compound; space group; functional; ΔE_hull [meV atom⁻¹]; energy of cohesion [eV per atom]; mass density [g/cc]
C18H10FeN6Pd; Pnnm, #58; r2SCAN+rVV10; 350; 5.37; 1.85